Computed values

Compound & Space group & Case & Method & Result \\
\hline
Ti3Ru2Cu & P4/mmm & (110) surface, 8.6 Å film & DFT (r2SCAN) & density of states within about 0.2 eV of the Fermi level 0.825 states/eV per atom \\
MgCrO$_{4}$ (magnesium chromate(VI)) & C2/m & substitutional P impurity at the O site ($\mathrm{P_{O}}$) (site 3 of 5), 1/32 substitution & hybrid DFT (HSE06) & lattice constant a 10.09 Å; lattice constant b 8.927 Å; lattice constant c 7.106 Å; mean distance from the doped site to its nearest neighbour 1.602 Å; change in volume per atom 4.732 % \\
In$_{3}$PdRh$_{2}$Mg$_{3}$ & P$\bar{6}$2m & substitutional Ag impurity at the Rh site ($\mathrm{Ag_{Rh}}$), 1/6 substitution & hybrid DFT (HSE06) & substitution energy 1.15 eV \\
Mg4Pd5Sn6 & Cm & Pb substituting for Mg (site 3 of 4), 1 in 12 & hybrid DFT (HSE06) & density of states within about 0.4 eV of the Fermi level 0.328 states/eV per atom \\